Simulation summary

[r2SCAN] intermetallic Zr4InSn (P4/mcc, tetragonal): ε2^inter(0.5 eV) = 49, ε2^inter(0.75 eV) = 32, ε2^inter(1 eV) = 33, ε2^inter(1.25 eV) = 22, ε2^inter(1.5 eV) = 18, ε2^inter(2 eV) = 19
[r2SCAN] Ba2AuAl2 (C2/c): ε2^inter(0.5 eV) = 29, ε2^inter(0.75 eV) = 34, ε2^inter(1 eV) = 24, ε2^inter(1.25 eV) = 22, ε2^inter(1.5 eV) = 20, ε2^inter(2 eV) = 15
[r2SCAN] Ti4GaPN2 (P-6m2, hexagonal): ε2^inter(3 eV) = 13, ε2^inter(5 eV) = 9.5
[r2SCAN] intermetallic AgAuSn2 (R3m, rhombohedral): ε2^inter(3 eV) = 8.6, ε2^inter(5 eV) = 4.2
[r2SCAN] intermetallic SrZnGaAl2 (Imm2, orthorhombic): ε2^inter(0.5 eV) = 20, ε2^inter(0.75 eV) = 34, ε2^inter(1 eV) = 24, ε2^inter(1.25 eV) = 19, ε2^inter(1.5 eV) = 21, ε2^inter(2 eV) = 27
[r2SCAN] strontium aluminum silicide Sr2Al3Si4 (Cmce, orthorhombic): ε2^inter(3 eV) = 20, ε2^inter(5 eV) = 6.5
[r2SCAN] intermetallic Ca5Au3 (P6_3/mcm, hexagonal): ε2^inter(3 eV) = 1.2, ε2^inter(5 eV) = 4.6
[r2SCAN+rVV10] SrCa2Zn2Si2 (R-3m): ε2^inter(0.5 eV) = 33, ε2^inter(0.75 eV) = 25, ε2^inter(1 eV) = 10, ε2^inter(1.25 eV) = 12, ε2^inter(1.5 eV) = 16, ε2^inter(2 eV) = 13
[r2SCAN] calcium bismuth magnesium oxide CaBiMgO4 (Imma, orthorhombic): ε2^inter(0.5 eV) = 10, ε2^inter(0.75 eV) = 4.4, ε2^inter(1 eV) = 0.76, ε2^inter(1.25 eV) = 0.00, ε2^inter(1.5 eV) = 0.00, ε2^inter(2 eV) = 0.00
[r2SCAN] Ta4SiC2As (P-6m2): ε2^inter(0.5 eV) = 43, ε2^inter(0.75 eV) = 27, ε2^inter(1 eV) = 34, ε2^inter(1.25 eV) = 34, ε2^inter(1.5 eV) = 31, ε2^inter(2 eV) = 27
[r2SCAN] NbW3 (Fm-3m): ε2^inter(3 eV) = 21, ε2^inter(5 eV) = 22
[r2SCAN+rVV10] RbAg4Cl7 (Immm): ε2^inter(0.5 eV) = 12, ε2^inter(0.75 eV) = 3.6, ε2^inter(1 eV) = 6.6, ε2^inter(1.25 eV) = 6.5, ε2^inter(1.5 eV) = 2.1, ε2^inter(2 eV) = 0.87
[r2SCAN] lanthanum cobalt nickel carbide La2CoNiC (P4/mmm, tetragonal): ε2^inter(3 eV) = 9.9, ε2^inter(5 eV) = 6.2
[r2SCAN] titanium palladium antimonide TiPd8Sb2 (C2/m, monoclinic): ε2^inter(0.5 eV) = 68, ε2^inter(0.75 eV) = 50, ε2^inter(1 eV) = 41, ε2^inter(1.25 eV) = 34, ε2^inter(1.5 eV) = 33, ε2^inter(2 eV) = 27
[r2SCAN] chromium iron germanide Cr2Fe3Ge2 (R3m, rhombohedral): ε2^inter(3 eV) = 15, ε2^inter(5 eV) = 11
[r2SCAN] intermetallic Cu2ZnAl (P4/mmm, tetragonal): ε2^inter(3 eV) = 18, ε2^inter(5 eV) = 5.4
[r2SCAN] strontium manganese gallium germanide SrMnGa2Ge (P4/mmm, tetragonal): ε2^inter(3 eV) = 17, ε2^inter(5 eV) = 6.1
[r2SCAN] intermetallic Y3RuZn2 (Cmmm, orthorhombic): ε2^inter(0.5 eV) = 84, ε2^inter(0.75 eV) = 46, ε2^inter(1 eV) = 23, ε2^inter(1.25 eV) = 17, ε2^inter(1.5 eV) = 16, ε2^inter(2 eV) = 13
[r2SCAN] LaMgGeH (P4/nmm): ε2^inter(0.5 eV) = 2.6, ε2^inter(0.75 eV) = 7.6, ε2^inter(1 eV) = 15, ε2^inter(1.25 eV) = 20, ε2^inter(1.5 eV) = 18, ε2^inter(2 eV) = 23
[r2SCAN] LiRhZnSn (F-43m): ε2^inter(0.5 eV) = 33, ε2^inter(0.75 eV) = 16, ε2^inter(1 eV) = 6.3, ε2^inter(1.25 eV) = 3.7, ε2^inter(1.5 eV) = 2.5, ε2^inter(2 eV) = 6.7
[r2SCAN] ordered Ba0.5Ca0.5Pt (P-6m2, hexagonal): ε2^inter(3 eV) = 7.9, ε2^inter(5 eV) = 7.4
[r2SCAN] calcium silicide Ca8Si11 (Imm2, orthorhombic): ε2^inter(0.5 eV) = 31, ε2^inter(0.75 eV) = 23, ε2^inter(1 eV) = 15, ε2^inter(1.25 eV) = 14, ε2^inter(1.5 eV) = 11, ε2^inter(2 eV) = 11
[r2SCAN] hafnium gallium nitride Hf4GaN2 (Cmcm, orthorhombic): ε2^inter(3 eV) = 13, ε2^inter(5 eV) = 7.5
[r2SCAN] Sr2Ir2Ge2B (C2/m, monoclinic): ε2^inter(3 eV) = 10, ε2^inter(5 eV) = 7.2
[r2SCAN] MgTa2Ru3 (P4/mmm): ε2^inter(3 eV) = 26, ε2^inter(5 eV) = 13
[r2SCAN] thorium cobalt boride Th2CoB10 (Pbam, orthorhombic): ε2^inter(3 eV) = 11, ε2^inter(5 eV) = 10
[r2SCAN] intermetallic La8CoNi2Ir (P2/m, monoclinic): ε2^inter(3 eV) = 13, ε2^inter(5 eV) = 5.3
[r2SCAN] intermetallic Ag3Zn3Ga2 (C2/m, monoclinic): ε2^inter(0.5 eV) = 77, ε2^inter(0.75 eV) = 73, ε2^inter(1 eV) = 53, ε2^inter(1.25 eV) = 38, ε2^inter(1.5 eV) = 28, ε2^inter(2 eV) = 20
[r2SCAN] Zr4Pt2O (I4/mmm): ε2^inter(0.5 eV) = 35, ε2^inter(0.75 eV) = 28, ε2^inter(1 eV) = 44, ε2^inter(1.25 eV) = 34, ε2^inter(1.5 eV) = 27, ε2^inter(2 eV) = 18
[r2SCAN+rVV10] intermetallic Sr2In3Bi2 (C2/m, monoclinic): ε2^inter(0.5 eV) = 45, ε2^inter(0.75 eV) = 36, ε2^inter(1 eV) = 37, ε2^inter(1.25 eV) = 29, ε2^inter(1.5 eV) = 24, ε2^inter(2 eV) = 19
[r2SCAN] Ca2La2Pd3 (R-3m): ε2^inter(0.5 eV) = 49, ε2^inter(0.75 eV) = 49, ε2^inter(1 eV) = 31, ε2^inter(1.25 eV) = 19, ε2^inter(1.5 eV) = 15, ε2^inter(2 eV) = 12
[r2SCAN] intermetallic Au3Sn2Bi (P2_1/m, monoclinic): ε2^inter(0.5 eV) = 174, ε2^inter(0.75 eV) = 82, ε2^inter(1 eV) = 53, ε2^inter(1.25 eV) = 48, ε2^inter(1.5 eV) = 37, ε2^inter(2 eV) = 18